Calculated properties

formula, space group, system, theory, remark, electron effective mass [electron masses]
orthorhombic Cs2Pb2F3Br3, "Pmm2, orthorhombic", -, PBEsol, doubtful, 0.60
AlSe, -, sheet, r2SCAN, -, 0.35